{"compound": "(110)-oriented aluminum with 1.1 × 10¹⁴ oxygen atoms/cm² added to its bare surface", "system": "recoil ejection of O from the surface, outward normal impulse on an outermost oxygen atom bound to the surface via 3 aluminum neighbors, recoil energy 9.075 eV, one trajectory in a 0.90 nm² simulation cell at 0 K", "method": "r²SCAN molecular dynamics", "perpendicular kinetic energy E⊥ of O at 64.16 fs [eV]": 0.64, "perpendicular kinetic energy E⊥ of O at 82.97 fs [eV]": 0.47}
{"compound": "clean rutile TiO₂(110) surface", "system": "recoil ejection of O from the surface, O sitting 1.11 Å below the top atom, 3-fold coordinated to substrate Ti, one run after a 11.02 eV kick straight out along the normal, lateral cell area 1.15 nm², 0 K", "method": "r²SCAN molecular dynamics", "perpendicular kinetic energy E⊥ of O at 4.73 fs [eV]": 10.24, "perpendicular kinetic energy E⊥ of O at 9.81 fs [eV]": 7.85, "perpendicular kinetic energy E⊥ of O at 14.77 fs [eV]": 5.31, "perpendicular kinetic energy E⊥ of O at 22.36 fs [eV]": 2.88, "perpendicular kinetic energy E⊥ of O at 31.95 fs [eV]": 1.81, "perpendicular kinetic energy E⊥ of O at 43.61 fs [eV]": 1.13}
{"compound": "m-ZrO₂(001) (bare, reconstructed)", "system": "recoil ejection of O from the surface, outward normal impulse on an outermost oxygen atom bound to the surface via 2 zirconium neighbors, recoil energy 10.22 eV, one trajectory in a 1.07 nm² simulation cell at 0 K", "method": "r²SCAN molecular dynamics", "perpendicular kinetic energy E⊥ of O at 67.15 fs [eV]": 0.71, "perpendicular kinetic energy E⊥ of O at 84.96 fs [eV]": 0.59}